Calculated properties

AlN (F-43m), Ag substituting for Al, 1 in 27 by r2SCAN -> lattice constant a 4.392 Å, mean distance from the doped site to its 4 nearest neighbours 2.148 Å, change in volume per atom 1.509 %
BeZn₂Hg₂Te₅ (P1) by HSEsol (remark: doubtful: it includes the strain energy of another functional's geometry) -> energy of mixing from BeZn4Te5 and BeHg4Te5 in the I-4 structure 2.701 meV/atom
Ag₂Zn₂TeO₆(010) (C2/m), 4.6 Å thick film by mBEEF -> ionization energy 5.49 eV
Mn₂Au₃Al (P4mm), Pt-for-Au substitution (Pt_Au) (next to 4 Al, 1 Au and 5 Mn), sublattice concentration 1/12 by r2SCAN -> substitution energy -1.14 eV
Sc₃Au₃ZnSn₂ (Amm2) by r2SCAN -> density 9.519 g/cm³, mean distance to the nearest neighbour 2.746 Å, mean distance from Sn to its 12 nearest neighbours 3.124 Å, mean distance from Zn to its 12 nearest neighbours 3.007 Å
CuAl₆ (R3̄) by TM -> volume 15.1 Å³/atom
MgTiAuAg(110) (F4̄3m), 4.6 Å thick film by HSE06 -> density of states within about 0.2 eV of the Fermi level 0.562 states/eV per atom
PtTe (P4₂/mmc) by PBEsol -> density of states within about 0.2 eV of the Fermi level 0.117 states/eV per atom
Sr₄Mg₃ (P6/mmm), neutral interstitial O (Oᵢ), periodic cell with 42 atoms by vdW-DF3-opt2 -> density of states within about 0.4 eV of the Fermi level 1.046 states/eV per atom
Hf₇C₃ (R3̄m), Zr-for-Hf substitution (Zr_Hf) (site 4 of 4), sublattice concentration 1/28 by r2SCAN -> lattice constant a 3.255 Å, lattice constant c 55.06 Å, mean distance from the doped site to its 3 nearest neighbours 2.309 Å, change in volume per atom 0.185 %
VSnS₄(001) (P2₁/c), 6.2 Å thick film by HSE12 (remark: doubtful: this k-mesh is coarse for a metal) -> electron affinity 4.21 eV
In₇GaTe₃Se₅ (P3m1), P-for-Se substitution (P_Se) (site 2 of 5), sublattice concentration 1/15 by PBEsol+D3 (remark: doubtful) -> net spin moment of the cell 0.470 μB, largest spin moment on one atom 0.049 μB